Calculated properties

Zr₃Tl₂OF₁₂ in #166 / r2SCAN / splitting of the top two valence bands 0.38 eV
Na2(SH)(SeH) in Pmc21 / r2SCAN / splitting of the top two valence bands 0.20 eV